First-principles data

compound & space group & case & method & remark & highest phonon wavenumber at q = 0 (without LO–TO splitting) [1/cm] \\
\hline
BaZnSi & P-6m2 & - & HSE12 & without LO-TO splitting & 265 \\
HfAl$_{5}$ & Cmmm & +2% uniaxial strain along [001] & r2SCAN meta-GGA & without LO-TO splitting & 319 \\
Ba3SrNb2O9 & P-3m1 & -4.5% biaxial strain in the (10-10) plane & HSE06 hybrid DFT & without LO-TO splitting & 878 \\
Ir$_{2}$Si & I4/mmm & on the lattice of Pt2Si & PET-OMat-S (machine-learned potential) & without LO-TO splitting & 333 \\
InGa$_{2}$Zn & P4/mmm & on the lattice of InGa2Sn & r2SCAN meta-GGA & without LO-TO splitting & 119 \\
CuCdInS$_{3}$ & Cm & - & PET-OMAD-S (machine-learned potential) & without LO-TO splitting & 326 \\
CdGa$_{4}$Bi$_{4}$O & R3m & - & r2SCAN meta-GGA & without LO-TO splitting & 590 \\
MgZn$_{4}$Se$_{3}$Te$_{2}$ & R3m & - & r2SCAN meta-GGA & without LO-TO splitting & 313 \\
Ba$_{3}$SnS$_{4}$ & Pmm2 & at 8 GPa & r2SCAN meta-GGA & without LO-TO splitting & 293 \\
Bi$_{3}$AlS$_{6}$ & R3m & on the lattice of Bi3AlSe6 & rVV10 & without LO-TO splitting & 293 \\
Li$_{3}$Te$_{2}$ & P4mm & - & HSE06 hybrid DFT & without LO-TO splitting & 380 \\
YZn$_{3}$Ga$_{4}$ & P4/mmm & - & PET-OMat-S (machine-learned potential) & without LO-TO splitting & 254 \\